Calculated properties

one Y adatom on a θ-TaN(0001) slab whose next N layer is wholly NH was studied in rev-vdW-DF2 (remark: an idealized termination), where its distance to the nearest H atom (at the easiest hop's saddle) equals 2.07 Å, its height above the clean surface's outermost atom (at the easiest hop's saddle) equals 0.44 Å, its Bader charge (at the easiest hop's saddle) equals 1.68 e and its magnitude of its Hirshfeld spin moment (at the easiest hop's saddle) equals 0.00 μB.
Within r²SCAN+rVV10, a lone Na adatom on the H-terminated diamond(111) surface, one H per top-layer C atom is found to have a distance to the nearest H atom (at the easiest hop's saddle) of 3.11 Å, a height above the clean surface's outermost atom (at the easiest hop's saddle) of 2.92 Å, a Bader charge (at the easiest hop's saddle) of 0.10 e and a magnitude of its Hirshfeld spin moment (at the easiest hop's saddle) of 0.82 μB.